Relaxed structures from a DFT study of the reaction Rh(acac)(cod)* → Rh(cyclo[CH2CH2CHCHCH2CHCHCH])(acac)* + H* on Rh(211) precovered with 7.9 NH per nm²

They can include metastable forms and reference structures, such as a clean host or a free molecule. Learned potentials proposed many of the starting structures, and made any amorphous part.

A slab (H14N14Rh120), relaxed in rev-vdW-DF2 with the first 60 atoms held:
148
Lattice="13.4753 0 0 -2.6951 13.2031 0 0 0 30" pbc="T T F"
Rh 6.738 0 6
Rh -0.27 1.32 6
Rh 6.199 2.641 6
Rh -0.808 3.961 6
Rh 5.66 5.281 6
Rh -1.347 6.601 6
Rh 5.121 7.922 6
Rh -1.887 9.242 6
Rh 4.582 10.562 6
Rh -2.426 11.883 6
Rh 2.156 0.44 6.778
Rh 8.624 1.76 6.778
Rh 1.617 3.081 6.778
Rh 8.085 4.401 6.778
Rh 1.078 5.721 6.778
Rh 7.546 7.042 6.778
Rh 0.539 8.362 6.778
Rh 7.007 9.682 6.778
Rh 0 11.002 6.778
Rh 6.468 12.323 6.778
Rh 11.05 0.88 7.556
Rh 4.043 2.2 7.556
Rh 10.511 3.521 7.556
Rh 3.504 4.841 7.556
Rh 9.972 6.161 7.556
Rh 2.965 7.482 7.556
Rh 9.433 8.802 7.556
Rh 2.426 10.122 7.556
Rh 8.894 11.443 7.556
Rh 1.887 12.763 7.556
Rh 0 0 8.334
Rh 6.468 1.32 8.334
Rh -0.539 2.641 8.334
Rh 5.929 3.961 8.334
Rh -1.078 5.281 8.334
Rh 5.39 6.601 8.334
Rh -1.617 7.922 8.334
Rh 4.851 9.242 8.334
Rh -2.156 10.562 8.334
Rh 4.312 11.883 8.334
Rh 8.894 0.44 9.112
Rh 1.887 1.76 9.112
Rh 8.355 3.081 9.112
Rh 1.347 4.401 9.112
Rh 7.816 5.721 9.112
Rh 0.808 7.042 9.112
Rh 7.277 8.362 9.112
Rh 0.27 9.682 9.112
Rh 6.738 11.002 9.112
Rh -0.269 12.323 9.112
Rh 4.312 0.88 9.89
Rh 10.78 2.2 9.89
Rh 3.773 3.521 9.89
Rh 10.241 4.841 9.89
Rh 3.234 6.161 9.89
Rh 9.702 7.482 9.89
Rh 2.695 8.802 9.89
Rh 9.163 10.122 9.89
Rh 2.156 11.443 9.89
Rh 8.624 12.763 9.89
Rh 6.738 0.002 10.629
Rh 12.652 3.958 10.644
Rh 5.644 5.277 10.636
Rh 11.588 9.237 10.624
Rh 13.19 1.323 10.677
Rh 6.187 2.644 10.668
Rh 12.111 6.598 10.672
Rh 5.101 7.916 10.677
Rh 4.572 10.565 10.669
Rh 11.042 11.884 10.663
Rh 2.157 0.446 11.389
Rh 8.604 1.767 11.426
Rh 8.065 4.404 11.433
Rh 1.052 5.719 11.433
Rh 7.516 7.037 11.415
Rh 0.523 8.357 11.43
Rh 7.003 9.682 11.39
Rh -0.021 11.003 11.406
Rh 1.59 3.058 11.459
Rh 6.452 12.304 11.454
Rh 9.985 6.159 12.149
Rh 11.058 0.877 12.18
Rh 4.043 2.206 12.171
Rh 10.478 3.521 12.164
Rh 3.481 4.832 12.151
Rh 2.96 7.484 12.19
Rh 9.404 8.799 12.175
Rh 2.442 10.12 12.16
Rh 8.896 11.447 12.176
Rh 1.86 12.766 12.176
Rh 6.495 1.332 13.03
Rh -1.601 7.92 13.033
Rh -2.137 10.52 12.999
Rh 4.302 11.918 13.021
Rh 12.881 2.667 13.076
Rh 5.912 3.954 13.077
Rh 12.379 5.294 13.092
Rh 5.366 6.558 13.057
Rh 4.782 9.221 13.069
Rh 10.719 13.188 13.059
Rh 8.922 0.458 13.722
Rh 1.354 4.394 13.749
Rh 7.868 5.767 13.718
Rh 0.296 9.739 13.727
Rh -0.284 12.321 13.749
Rh 8.281 3.09 13.794
Rh 0.775 7.039 13.765
Rh 7.268 8.352 13.752
Rh 1.844 1.746 13.885
Rh 6.678 10.973 13.918
Rh 4.39 0.884 14.535
Rh 9.238 10.115 14.528
Rh 2.191 11.497 14.543
N 12.153 3.888 14.578
N 5.177 5.178 14.573
Rh 9.746 7.534 14.55
Rh 2.649 8.839 14.605
N 11.019 9.123 14.598
Rh 8.62 12.762 14.588
N 3.467 13.081 14.601
N 1.012 0.126 14.683
Rh 10.769 2.26 14.714
Rh 3.821 3.55 14.711
Rh 10.241 4.864 14.727
Rh 3.253 6.16 14.703
N 5.858 9.339 14.691
H 6.772 -0.001 15.418
N 9.931 0.654 15.432
H -0.719 3.993 15.403
H 5.778 5.312 15.394
N 8.831 6.068 15.429
N 1.819 7.274 15.428
H -1.848 9.256 15.414
N 1.282 10.032 15.438
N 3.058 1.916 15.477
N 9.255 3.31 15.487
N 2.306 4.59 15.483
N 7.925 11.157 15.495
H 0.656 0.027 15.644
H 5.506 9.221 15.65
H 9.528 0.566 16.374
H 2.675 1.792 16.421
H 8.85 3.226 16.429
H 1.916 4.512 16.432
H 8.43 6.016 16.372
H 1.421 7.184 16.371
H 0.882 9.985 16.382
H 7.567 11.038 16.451
